DFT results

crystal & system & method & remark & average Mg–ligand bond length [angstrom] & shortest Mg bond length [angstrom] & effective coordination number (ECoN) of Mg & maximum displacement of magnesium atoms from their ideal sites [angstrom] & average Li–ligand bond length [angstrom] & shortest Li bond length [angstrom] \\
\hline
rock-salt MgO co-substituted on the Mg site by 1 Al and 1 Li in 16 formula units & most stable of the configurations tested, unstressed I4/mmm structure & r2SCAN+rVV10 & not checked against measurements & 2.085 & 2.036 & 6 & 0.04 & 2.160 & 2.126 \\